First-principles data

Task: estimate the LAK on r2SCAN geometries result for a Ga atom (neighbours O at 1.86, 1.91, 2.02 and 2.05 Å; H at 1.72 Å; nearest metal Zn at 2.63 Å; 1.72 Å from the defect) at an O vacancy holding one H (charge +1; as H on metal; the missing O was bonded to 1 Ga and 3 Zn; nearest metals Ga at 1.9 Å, Zn at 2.1 Å, Zn at 2.7 Å, Zn at 3.3 Å and Zn at 3.4 Å) in low-density amorphous InGaZnO4 (5.53 g/cm³) (remark: such values missed their lab check; a learned potential made the glass).
Answer: quadrupole interaction constant C_Q of the ⁷¹Ga nucleus -20.5 MHz and asymmetry parameter of the nuclear quadrupole interaction 0.36